Within DFT-PBE, the (11-20) surface of LiGaSe2 [R3m] (8.1 Å film) is found to have an average nearest-neighbour interatomic distance of 2.388 Å, an extent of the slab's atomic coordinates along the surface normal of 7.125 Å and a separation of the closest pair of atoms of 2.283 Å.
the VCoNiSi6 (100) surface [I4mm] (3.6 Å slab) was studied in DFT-PBE, where its average nearest-neighbour interatomic distance equals 2.349 Å, its extent of the slab's atomic coordinates along the surface normal equals 2.376 Å and its separation of the closest pair of atoms equals 2.263 Å.
Within DFT-PBE, a thin film exposing the (10-10) face of TaW2 (~8 Å thick ({211} of the parent cubic lattice), outermost W replaced by Re) is found to have an average nearest-neighbour interatomic distance of 2.567 Å, a vertical distance between the top and bottom atoms of 6.057 Å and a nearest-neighbour separation between a substitutional atom and the host film of 2.515 Å.
the Ti2Mo3 (100) surface [C2/m] (19.0 Å slab) was studied in DFT-PBEsol, where its average nearest-neighbour interatomic distance equals 2.606 Å, its extent of the slab's atomic coordinates along the surface normal equals 17.40 Å and its separation of the closest pair of atoms equals 2.477 Å.
The (100) surface of Nb3V [Pmma] (6.4 Å film) was studied in DFT-PBEsol, where its average nearest-neighbour interatomic distance equals 2.584 Å, its extent of the slab's atomic coordinates along the surface normal equals 4.760 Å and its separation of the closest pair of atoms equals 2.382 Å.
A two-dimensional (2D) nanosheet of As2Se3 (arsenic triselenide) [P21/c] (2 layers thick) was studied in PBE+D3(BJ), where its average nearest-neighbour interatomic distance equals 2.427 Å, its vertical distance between the top and bottom atoms equals 8.045 Å and its avg. interlayer spacing equals 4.882 Å.
The (11-20) surface of NaBiTe2 [R3m] (10.5 Å film) was studied in DFT-PBEsol, where its average nearest-neighbour interatomic distance equals 2.918 Å, its extent of the slab's atomic coordinates along the surface normal equals 8.812 Å and its separation of the closest pair of atoms equals 2.754 Å.
Within DFT-PBE, the Zr2CN (010) surface [C2/m] (6.6 Å slab) is found to have an average nearest-neighbour interatomic distance of 2.168 Å, an extent of the slab's atomic coordinates along the surface normal of 4.873 Å and a separation of the closest pair of atoms of 2.130 Å.
Within DFT (LDA), the PtNiGe2 (010) surface [Pmc21] (11.9 Å slab) is found to have an average nearest-neighbour interatomic distance of 2.368 Å, an extent of the slab's atomic coordinates along the surface normal of 10.39 Å and a separation of the closest pair of atoms of 2.334 Å.
the SrCu2O3 (100) surface [Cmmm] (5.9 Å slab) was studied in DFT-PBEsol, where its average nearest-neighbour interatomic distance equals 1.999 Å, its extent of the slab's atomic coordinates along the surface normal equals 4.046 Å and its separation of the closest pair of atoms equals 1.855 Å.
Within DFT-PBE, the Ru2PAs (010) surface [Pmc21] (6.5 Å slab) is found to have an average nearest-neighbour interatomic distance of 2.257 Å, an extent of the slab's atomic coordinates along the surface normal of 5.204 Å and a separation of the closest pair of atoms of 2.178 Å.
Within DFT-PBE, the (010) surface of W2GeSi3 [Amm2] (9.2 Å film) is found to have an average nearest-neighbour interatomic distance of 2.544 Å, an extent of the slab's atomic coordinates along the surface normal of 7.510 Å and a separation of the closest pair of atoms of 2.498 Å.